First-principles data

- gaseous SnMe2F, name: fluorodimethyltin: binary-encounter-Bethe (BEB) theory on G0W0 levels//ωB97X-D3(BJ) (remark: not checked against measurements) Maxwellian electron-impact ionization rate coefficient at T<sub>e</sub> = 2 eV 3.5e-16 m³/s, Maxwellian electron-impact ionization rate coefficient at T<sub>e</sub> = 3 eV 2.5e-15 m³/s, Maxwellian electron-impact ionization rate coefficient at T<sub>e</sub> = 5 eV 1.6e-14 m³/s, Maxwellian electron-impact ionization rate coefficient at T<sub>e</sub> = 10 eV 8e-14 m³/s
- gaseous HfCl3(NHtBu), name: (tert-butylamido)trichlorohafnium: binary-encounter-Bethe (BEB) theory on G0W0 levels//ωB97X-D3(BJ) (remark: not checked against measurements) Maxwellian electron-impact ionization rate coefficient at T<sub>e</sub> = 2 eV 5e-16 m³/s, Maxwellian electron-impact ionization rate coefficient at T<sub>e</sub> = 3 eV 4.8e-15 m³/s, Maxwellian electron-impact ionization rate coefficient at T<sub>e</sub> = 5 eV 3.5e-14 m³/s, Maxwellian electron-impact ionization rate coefficient at T<sub>e</sub> = 10 eV 1.9e-13 m³/s
- gaseous SiCpH3, name: (cyclopentadienyl)silane: binary-encounter-Bethe (BEB) theory on G0W0 levels//ωB97X-D3(BJ) (remark: not checked against measurements) Maxwellian electron-impact ionization rate coefficient at T<sub>e</sub> = 2 eV 5.5e-16 m³/s, Maxwellian electron-impact ionization rate coefficient at T<sub>e</sub> = 3 eV 4e-15 m³/s, Maxwellian electron-impact ionization rate coefficient at T<sub>e</sub> = 5 eV 2.5e-14 m³/s, Maxwellian electron-impact ionization rate coefficient at T<sub>e</sub> = 10 eV 1.2e-13 m³/s
- gaseous NiCl2(NHMe2), name: dichloro(dimethylamine)nickel: binary-encounter-Bethe (BEB) theory on Hartree-Fock orbitals with an ωB97M-V threshold (remark: not checked against measurements; its ionization threshold is unsure) Maxwellian electron-impact ionization rate coefficient at T<sub>e</sub> = 2 eV 2.8e-16 m³/s
- gaseous Ru(OH)4, name: tetrahydroxoruthenium: binary-encounter-Bethe (BEB) theory on G0W0 levels//ωB97X-D3(BJ) (remark: not checked against measurements) Maxwellian electron-impact ionization rate coefficient at T<sub>e</sub> = 2 eV 3e-16 m³/s, Maxwellian electron-impact ionization rate coefficient at T<sub>e</sub> = 3 eV 2.5e-15 m³/s, Maxwellian electron-impact ionization rate coefficient at T<sub>e</sub> = 5 eV 1.7e-14 m³/s, Maxwellian electron-impact ionization rate coefficient at T<sub>e</sub> = 10 eV 8.9e-14 m³/s
- gaseous TiCl2(NH3), name: amminedichlorotitanium: binary-encounter-Bethe (BEB) theory on G0W0 levels//ωB97X-D3(BJ) (remark: not checked against measurements) Maxwellian electron-impact ionization rate coefficient at T<sub>e</sub> = 2 eV 6.9e-16 m³/s, Maxwellian electron-impact ionization rate coefficient at T<sub>e</sub> = 3 eV 4.6e-15 m³/s, Maxwellian electron-impact ionization rate coefficient at T<sub>e</sub> = 5 eV 2.6e-14 m³/s, Maxwellian electron-impact ionization rate coefficient at T<sub>e</sub> = 10 eV 1.2e-13 m³/s
- gaseous SiH2(SiMe3), name: dihydrido(trimethylsilyl)silicon: binary-encounter-Bethe (BEB) theory on G0W0 levels//ωB97X-D3(BJ) (remark: not checked against measurements) Maxwellian electron-impact ionization rate coefficient at T<sub>e</sub> = 2 eV 7.1e-16 m³/s, Maxwellian electron-impact ionization rate coefficient at T<sub>e</sub> = 3 eV 4.9e-15 m³/s, Maxwellian electron-impact ionization rate coefficient at T<sub>e</sub> = 5 eV 2.9e-14 m³/s, Maxwellian electron-impact ionization rate coefficient at T<sub>e</sub> = 10 eV 1.4e-13 m³/s
- gaseous YBr3, name: yttrium tribromide: binary-encounter-Bethe (BEB) theory on G0W0 levels//ωB97X-D3(BJ) (remark: not checked against measurements) Maxwellian electron-impact ionization rate coefficient at T<sub>e</sub> = 2 eV 5.8e-16 m³/s, Maxwellian electron-impact ionization rate coefficient at T<sub>e</sub> = 3 eV 5e-15 m³/s, Maxwellian electron-impact ionization rate coefficient at T<sub>e</sub> = 5 eV 3.1e-14 m³/s, Maxwellian electron-impact ionization rate coefficient at T<sub>e</sub> = 10 eV 1.4e-13 m³/s